Calculated properties

HSE06 ΔSCF on r2SCAN+rVV10 geometries run on bare a-InGaZnO4, O atom (bonded to C; one of 5 alike) of intact adsorbed Mo(CO)6, coverage 0.86 per nm² (remark: not checked against measurements; one small patch, and a learned potential made the glass) finished: core-level O 1s binding-energy shift (relative to O bonded to C in gaseous hexacarbonylmolybdenum) = -0.06 eV